DFT results

diamond (Fd-3m) with Sb on 3.12% of the C sites (5.5×10²¹ cm⁻³), periodic array of neutral dopants, at the undoped r2SCAN lattice by r²SCAN (remark: not checked against measurements) -> change from spin-orbit coupling in the Fermi level's depth in the band (undoped host with as many electrons in rigid bands) 0.000 eV
γ-InSe:Cd (R3m) with 2% of In replaced by Cd (3.4 × 10^20 cm^-3), bulk layered crystal, periodic array of neutral dopants, site beside 3 Se and 1 In (in its layer's upper half, along z), at the undoped r2SCAN+rVV10 lattice, site symmetry 3m by r²SCAN on r²SCAN+rVV10 geometries (remark: not checked against measurements; another form is close in energy, and other methods may prefer it) -> change from spin-orbit coupling in the Fermi level's depth in the band (undoped host with as many holes in rigid bands) 0.012 eV
MgZnO2 (Pmc21) with Ce replacing 12.5% of the Mg atoms, i.e. 2.6×10²¹ Ce atoms per cm³, ordered alloy phase, periodic dopants in the neutral charge state, lattice vectors of the r2SCAN-relaxed undoped host by r²SCAN (remark: not checked against measurements) -> change from spin-orbit coupling in the Fermi level's depth in the band (undoped host with as many electrons in rigid bands) -0.001 eV
BP (F-43m) with Si on 6.25% of the B sites (2.7×10²¹ cm⁻³), periodic array of neutral dopants, at the undoped r2SCAN lattice by r²SCAN (remark: not checked against measurements) -> change from spin-orbit coupling in the Fermi level's depth in the band (undoped host with as many electrons in rigid bands) 0.000 eV
F-43m BP with [S_P] = 2.7×10²¹ cm⁻³ (6.25% of P sites), periodic dopants in charge state q = 0, undoped lattice parameters from r2SCAN by r²SCAN (remark: not checked against measurements) -> change from spin-orbit coupling in the Fermi level's depth in the band (undoped host with as many electrons in rigid bands) 0.000 eV
AlAs (F-43m) with S on 3.12% of the As sites (6.8×10²⁰ cm⁻³), periodic array of neutral dopants, at the undoped r2SCAN lattice by r²SCAN (remark: not checked against measurements) -> change from spin-orbit coupling in the Fermi level's depth in the band (undoped host with as many electrons in rigid bands) 0.000 eV
AlAs (F-43m) with Se on 6.25% of the As sites (1.4×10²¹ cm⁻³), periodic array of neutral dopants, at the undoped r2SCAN lattice by r²SCAN (remark: not checked against measurements) -> change from spin-orbit coupling in the Fermi level's depth in the band (undoped host with as many electrons in rigid bands) 0.000 eV
MgZnO2 (Pmc21) with Ce replacing 6.25% of the Zn atoms, i.e. 1.3×10²¹ Ce atoms per cm³, ordered alloy phase, periodic dopants in the neutral charge state, lattice vectors of the r2SCAN-relaxed undoped host by r²SCAN (remark: not checked against measurements; dopant states pin the Fermi level, so the carrier count is an estimate) -> change from spin-orbit coupling in the Fermi level's depth in the band (undoped host with as many electrons in rigid bands) 0.000 eV
ZnSe (F-43m) at a substitutional Al doping level of 6.9×10²⁰ cm⁻³ (Zn-site dopant fraction x = 3.12%), periodic dopants in charge state q = 0, undoped lattice parameters from r2SCAN by r²SCAN (remark: not checked against measurements) -> change from spin-orbit coupling in the Fermi level's depth in the band (undoped host with as many electrons in rigid bands) 0.002 eV
CdTe (F-43m) at a substitutional Na doping level of 2.3×10²⁰ cm⁻³ (Cd-site dopant fraction x = 1.56%), periodic dopants (q = 0), undoped r2SCAN+rVV10 cell by r²SCAN (remark: not checked against measurements) -> change from spin-orbit coupling in the Fermi level's depth in the band (undoped host with as many holes in rigid bands) 0.075 eV
AlP (F-43m) at a substitutional S doping level of 7.6×10²⁰ cm⁻³ (P-site dopant fraction x = 3.12%), periodic dopants in charge state q = 0, undoped lattice parameters from r2SCAN by r²SCAN (remark: not checked against measurements) -> change from spin-orbit coupling in the Fermi level's depth in the band (undoped host with as many electrons in rigid bands) 0.000 eV
F-43m BAs with [C_B] = 1.1×10²¹ cm⁻³ (3.12% of B sites), periodic dopants in charge state q = 0, undoped lattice parameters from r2SCAN by r²SCAN (remark: not checked against measurements) -> change from spin-orbit coupling in the Fermi level's depth in the band (undoped host with as many electrons in rigid bands) 0.000 eV